Computed values

(0001)-oriented Cu2Sn3 surface in P6_3/mmc, 6.3 Å film | r²SCAN | density of states within about 0.2 eV of the Fermi energy 0.600 states/eV per atom
(110)-oriented TiW2CrN2 surface in P4mm, 6.3 Å film | r²SCAN | density of states within about 0.2 eV of the Fermi energy 0.563 states/eV per atom
(110)-oriented Ti3MoRh2 surface in P4/mmm, 4.4 Å film | vdW-DF3-opt1 (remark: doubtful) | density of states within about 0.2 eV of the Fermi energy 1.195 states/eV per atom
FeCo4Ni4 in I4/mmm | OFR2 | density of states within about 0.2 eV of the Fermi energy 1.013 states/eV per atom | spin polarization around the Fermi energy -68.91 % | maximum local spin moment 2.740 μB
V3Rh7, (100)-cut slab, about 13 Å thick ({110} on the underlying cubic axes) | HSE | density of states within about 0.2 eV of the Fermi energy 0.558 states/eV per atom
(110)-oriented TaNb2W8 surface in C2/m, 9.3 Å film | GGA-PBEsol | density of states within about 0.2 eV of the Fermi energy 0.884 states/eV per atom
(110)-oriented Y5PtAu4 surface in P4/mmm, 10.0 Å film | optB88-vdW | density of states within about 0.2 eV of the Fermi energy 0.799 states/eV per atom
Sc6GeTe5 in C2/m, (100) surface, 10.0 Å film | r²SCAN | density of states within about 0.2 eV of the Fermi energy 0.575 states/eV per atom
(100)-oriented Ti2PtSi2 surface in P4/mbm, 12.4 Å film | r2SCAN+SOC | density of states within about 0.2 eV of the Fermi energy 0.666 states/eV per atom
TiFe2Rh in F-43m | GGA-PBEsol | density of states within about 0.2 eV of the Fermi energy 0.480 states/eV per atom | average electron speed at the Fermi level 2.731 10⁵ m/s | spin polarization around the Fermi energy -48.10 % | VRH shear modulus G 87.14 GPa | modulus of elasticity (Hill average) 230.1 GPa | C11 309.2 GPa
Au2AgZn in R-3m | HISS | density of states within about 0.2 eV of the Fermi energy 0.241 states/eV per atom | average electron speed at the Fermi level 12.48 10⁵ m/s
(11-20)-oriented LuPtP surface in P-6m2, 4.1 Å film | r2SCAN+SOC | density of states within about 0.2 eV of the Fermi energy 0.469 states/eV per atom
(110)-oriented HfTiNbPd surface in P4mm, 4.6 Å film | MVS | density of states within about 0.2 eV of the Fermi energy 1.153 states/eV per atom
(010)-oriented Ta4Pd surface in Fmmm, 9.0 Å film | OFR2 | density of states within about 0.2 eV of the Fermi energy 1.009 states/eV per atom
MgYPdAu, (110) film, about 12 Å thick, with Zn for the outermost Au | vdW-DF3-opt2 | density of states within about 0.2 eV of the Fermi energy 0.634 states/eV per atom
(11-20)-oriented SrMgZn surface in P-6m2, 12.0 Å film | r²SCAN (remark: doubtful) | density of states within about 0.2 eV of the Fermi energy 0.653 states/eV per atom
(100)-oriented Mg2LaPd2 surface in I4/mmm, 6.2 Å film | GGA-PBEsol (remark: doubtful) | density of states within about 0.2 eV of the Fermi energy 0.369 states/eV per atom
TaWN in P4/nmm, (100) surface, 9.2 Å film | HSE | density of states within about 0.2 eV of the Fermi energy 0.398 states/eV per atom
(110)-oriented ordered Zr0.8Ti0.2In surface in P4/mmm, 6.5 Å film | BEEF-vdW | density of states within about 0.2 eV of the Fermi energy 1.232 states/eV per atom
TaNb2Al9 in C2/m, (100) surface, 12.8 Å film | DFT-LDA | density of states within about 0.2 eV of the Fermi energy 0.636 states/eV per atom
(11-20)-oriented Ni2Ga2Al surface in P-3m1, 8.0 Å film | TASK | density of states within about 0.2 eV of the Fermi energy 0.369 states/eV per atom
(10-10)-oriented V3Mo3Si2 surface in R32, 9.7 Å film | r2SCAN+D3(BJ) | density of states within about 0.2 eV of the Fermi energy 0.805 states/eV per atom
YRh2Ga2 in P4/nmm | HISS | density of states within about 0.2 eV of the Fermi energy 0.375 states/eV per atom
(100)-oriented HfZr2N surface in Cmc2_1, 8.0 Å film | r²SCAN | density of states within about 0.2 eV of the Fermi energy 0.774 states/eV per atom